Calculated properties

With DFT (r2SCAN), we obtain for interstitial Cu at the Σ5 (001) twist grain boundary in diamond-cubic Si (most stable interstitial site, charge 0, one solute atom per 1.48 nm²) (remark: not checked against measurements) a segregation energy with respect to the interstitial solute in bulk Si (negative if bound) of -0.57 eV.